First-principles data

With rev-vdW-DF2, we obtain for adsorbed SiH<sub>3</sub> on Rh(211) with preadsorbed Si at 3.7 atoms/nm² (1.07 nm² cell) (remark: an adsorbed state may be short-lived) a smallest bond length between Si of the adsorbate and Rh of the surface of 2.29 Å, a smallest bond length between H of the adsorbate and Rh of the surface of 1.65 Å and a largest Si-H bond length inside the adsorbate of 1.84 Å.